ordered Ga0.25Al0.75As [#115] / DFT-PBE (remark: without LO-TO splitting) / ω_max(Γ): 376 1/cm
CaHgSn2 [P4/mmm] / PET-OMat-S (machine-learned potential) (remark: without LO-TO splitting) / ω_max(Γ): 175 1/cm